Calculated properties

Task: estimate the HSE06 result for substitutional Al next to substitutional B in C (Fd-3m) (charge +1, spin 1/2, about Cs symmetry, nucleus: Al with 3 C at 1.80 to 1.84 Å and 1 B at 1.92 Å, part of the defect, 1.84 Å from the atom with the most spin) (remark: probably depends on the cell's size; the isotropic part lacks core polarization).
Answer: principal ²⁷Al hyperfine value (smallest in size) -25.9 MHz, principal ²⁷Al hyperfine value (middle in size) -81.0 MHz and principal ²⁷Al hyperfine value (largest in size) -84.6 MHz

Task: estimate the DD-PBE0 result for oxygen vacancy in 4:1:1 amorphous In-Sn-Zn oxide (In:Sn:Zn cation ratio) (site mean, EF set to the CBM, μ = ½E(O2)) (remark: a learned potential made the glass; not checked against measurements; some of its traps are shallow in r2SCAN, and may ionise in a larger cell; at some sites another trap is over 1 eV lower).
Answer: formation energy (charge 0) 3.23 eV